* low quartz (silica), As_O, charge-state-specific ground-state geometry: DD-r2SCAN (remark: the supercell may bias an open shell's anisotropy; not checked against measurements) minimum principal component of the elastic dipole tensor for q = 0 (positive = expansive) 3.0 eV, intermediate principal elastic dipole component, charge 0 (sign convention: positive = expansive) 5.2 eV, maximum eigenvalue of the elastic dipole tensor Pij for q = 0 (positive = expansive) 14.0 eV
* thermal ALD cycle MoCl4 / purge / SiH4 / purge for Mo on Mo(110), doses: 10 Pa for 2 s then 100 Pa for 10 s, with 5 s purges: a mean-field microkinetic model on optB88-vdW//rev-vdW-DF2 (worse than guessing on published processes) (remark: this model missed its lab check; some by-products' volatility is assumed; self-limited growth, with solid Mo3Si favoured) net per-cycle Mo growth at 300 °C 7.8 atoms/nm²
* FeB-type hafnium monosilicide: LAK (remark: not checked against measurements) total Fermi surface area, summed over both spins 9.54 Å⁻², average Fermi velocity 5.87 ×10⁵ m/s, electronic density of states at the Fermi energy, N(EF) 0.178 states/(eV atom)
* amorphous InGaO_x (In/Ga = 1/2), O atom (bonded to 3 In and 1 Ga; to 2 In and 1 Ga without the defect; 2.74 Å from the defect) at an O vacancy (charge +2; the missing O was bonded to 4 In; nearest metals In at 2.0 Å, In at 2.2 Å, In at 2.5 Å, Ga at 3.2 Å and In at 3.5 Å): HSE06 on r2SCAN geometries (remark: such values missed their lab check; a learned potential made the glass; includes a lasting rearrangement of the glass) electric quadrupole coupling constant C_Q of the O-17 nucleus 6.48 MHz
* Cr-doped tetragonal (P42/nmc) HfO2 with Cr on 18.8% of cation sites and compensating vacancies on 4.69% of O sites, no applied stress, one SQS realization with cell contents Hf26Cr6O61: LDA (remark: not checked against measurements; the tetragonal cell is distorted, and is tetragonal only on average) calculated band gap (counting any defect levels) 0.83 eV
* InGaZnO4 in P2/m, Si on Ga's site, Ga and Zn ordered in rows, charge +1, atom: O with 1 Si at 1.67 Å, 1 Ga at 2.00 Å and 1 Zn at 2.10 Å, 1.7 Å from the defect: r2SCAN ΔSCF (remark: such values missed their lab check) ΔEB(O 1s) relative to the same site in the perfect lattice 1.05 eV, O 1s core-level binding energy shift relative to the average over O sites in the perfect crystal 1.32 eV, initial-state contribution to the O 1s core-level shift relative to the same site in the perfect crystal 0.73 eV, final-state term of the O 1s CLS (referenced to the equivalent site in the defect-free bulk) 0.32 eV
* aminated m-HfO2(001) (initially 3.8 μ-NH2 nm⁻² and 3.8 μ-OH nm⁻²) at an adsorbed HCl coverage of 1.9 nm⁻², reaction HCl(g) → HCl(surface, split or whole), in-plane supercell area: 1.05 nm2: RPBE//r2SCAN+rVV10 (remark: not checked against measurements; a rebuilt layer, which a real surface needn't reach; the starting surface has a lower form) integral reaction energy at this coverage, averaged from zero coverage -1.59 eV, average reaction energy from 0.9 per nm² to this coverage -1.36 eV
* cubic GaAs (gallium arsenide) in No. 216, C substituting for Ga at the As core of a 30° Shockley partial, Burgers vector 1/6⟨112⟩, line along ⟨110⟩, glide plane (111), core structure: glide set, with its core atoms paired along the line, one defect per 16.0 Å of line: r2SCAN (remark: this method missed its lab check in Si) Eb to the dislocation (Eb > 0 attractive), EF − E_VBM = 0.1 eV 0.38 eV, Eb to the dislocation (Eb > 0 attractive), EF − E_VBM = 0.65 eV 0.82 eV
* the gas-phase dissociation ZrF(NMe2)⁺ → Zr(NMe2)⁺ (rearranged) + F: ωB97M-V//ωB97X-D3(BJ) (remark: not checked against measurements) fragmentation energy at 0 K 6.34 eV
* Fe grown pseudomorphically on Pt(100), 3 atomic layers: r2SCAN+rVV10 (remark: the program warned about an electronic state) electron work function 3.92 eV, shortest adlayer–Pt(substrate) interatomic distance, first adlayer 2.59 Å, Bader charge q per atom, first atomic layer 0.44 e, top-layer spin magnetic moment per atom (Hirshfeld, absolute value) 3.22 μ_B, d-band center of the top layer relative to the Fermi level -1.56 eV
* θ-alumina in No. 12, V_Al–V_O pair, charge 0, spin 1/2, on the Al site with 4 O at a mean 1.77 Å and the O site with 3 Al at a mean 1.83 Å, about Cs symmetry, nucleus: Al with 4 O at 1.73 to 1.80 Å, 3.37 Å from the atom with the most spin, mean of 2 alike: HSE06 (remark: the isotropic part lacks core polarization) a_iso(²⁷Al) -0.51 MHz, ²⁷Al dipolar hyperfine coupling b (A∥ = a_iso + 2b) 0.48 MHz
* Si(111) bearing one H per top Si atom, following adsorption of 5.2 HCl per nm², in-plane supercell area: 1.15 nm2: r2SCAN+rVV10 (remark: a rebuilt layer, which a real surface needn't reach; from a provisional projection) initial mean ICOHP of intact Si–Si backbonds, surface Si later bonded to 1 added H -5.53 eV, bond-averaged ICOHP for intact back bonds from surface Si with 1 added H to neighboring Si, after modification -5.58 eV